DFT results

Crystal, Symmetry, System, Theory, Remark, Result, measured
NaScHf2O6, No. 121, P = 4 GPa, optB88-vdW, doubtful, CBM effective mass 4.77 m_0, -
cubic BaF2, -, [111] axis strained uniaxially by +1.6%, PBEsol0, -, theoretical VBM–CBM gap 9.24 eV, unstrained BaF2 (Fm-3m): band gap 10.6 eV
YScIn2N4, No. 74, "ordered, space group Imma, 46% unlike pairs", GGA-PBEsol, -, volumetric mass density 6.910 g/cc; mean NN distance 2.304 Å; unit-cell edge length a 6.557 Å; b-axis length 6.611 Å; c-axis lattice parameter 9.303 Å, -
GaTe, -, 2D sheet, PET-OMat-S (machine-learned potential), -, in-plane ⟨Y_2D⟩ 50.82 N/m, -